We ran SevenNet-0 (machine-learned potential) on MgNbIrZn in F-43m and found that its bulk modulus is 148 GPa.
We ran rVV10 on MgBi2Te4 in R-3m and found that its bulk modulus is 36 GPa.
When Li2TlAsS4 in I-42m is calculated with PET-MAD-S 1.6 (machine-learned potential), the bulk modulus is 31 GPa.
We ran PET-OMat-S (machine-learned potential) on Cs2LaBiS4 in P2/m and found that its bulk modulus is 36 GPa.
When NaSe2F2 in C2/m is calculated with LDA, the bulk modulus is 36 GPa.
When Hg4SSe2Te in P3m1 is calculated with PET-OMat-S (machine-learned potential), the bulk modulus is 40 GPa.
We ran PET-MAD-S 1.6 (machine-learned potential) on Cd2SnSiAs4 in I-42m and found that its bulk modulus is 58 GPa.
When VAl in P2_1/m is calculated with r2SCAN, the bulk modulus is 153 GPa.
When IrRhP2S2 in P2_1 is calculated with MACE-MPA-0 (machine-learned potential), the bulk modulus is 172 GPa.
We ran PBEsol on ZnAsTe in Pmn2_1 and found that its bulk modulus is 57 GPa.
When Ta5NbS6 in P-31m is calculated with HSE06, the bulk modulus is 216 GPa.
When GaAl2B2As5 in R3m is calculated with PBEsol, the bulk modulus is 86 GPa.